At the hybrid DFT (HSE06) level, AlBiO₃ (#12) (+1% biaxial strain in the (001) plane) shows a calculated smallest direct gap of 4.116 eV and a median energy of the optical transitions of 7.819 eV.